Compound	Space group	Case	Theory	Remark	Surface energy [J/m²]
XA-type CoFe2Si (110)	-	5.9 Å film	DFT-HSE06	doubtful: it includes the strain energy of another functional's geometry	1.62
rhombohedral Co4FeNi3 (11-20)	No. 160	4.9 Å film	DFT-PBEsol	-	2.79
arsenopyrite-type AsFeTe (010)	-	12.1 Å film	DFT-HSE06	-	1.04
hexagonal Co3FeY2 (10-10)	No. 194	4.4 Å film	DFT-PBEsol	-	1.52
monoclinic CaGe2Zn3 (100)	No. 12	14.4 Å film	PET-MAD-S 1.6 (machine-learned potential)	-	0.89
cubic B6Sr (110)	No. 221	14.8 Å film	TPSS	doubtful: it includes the strain energy of another functional's geometry	2.88
Ti6CuTe2	P-62m	(10-10) surface, 6.1 Å film	DFT (LDA)	doubtful: it includes the strain energy of another functional's geometry	1.47
orthorhombic AuIn2Yb (001)	No. 63	7.5 Å film	MACE-MPA-0 (machine-learned potential)	-	0.80
Ru4Rh3	P63/m	(0001) surface, 4.3 Å film	DFT-HSE06	doubtful: it includes the strain energy of another functional's geometry	2.54
tetragonal NiTaTi2 (110)	No. 123	4.2 Å film	SOGGA	-	2.31
ZnO	R3m	(11-20) surface, 4.8 Å film	DFT (LDA)	doubtful: it includes the strain energy of another functional's geometry	1.51
trigonal AlGa2Ni3 (11-20)	No. 164	8.1 Å film	DFT-HSE06	doubtful: it includes the strain energy of another functional's geometry	1.43